{"formula": "rhombohedral H₄PbPCl₃", "sg": "R3", "xc": "r²SCAN", "heat of formation [eV/atom]": -0.64}
{"formula": "orthorhombic Co₃PtCu₂", "sg": "Amm2", "xc": "MACE-MPA-0 (machine-learned potential)", "lowest zone-center optical phonon frequency (negative if imaginary) [1/cm]": 105.1}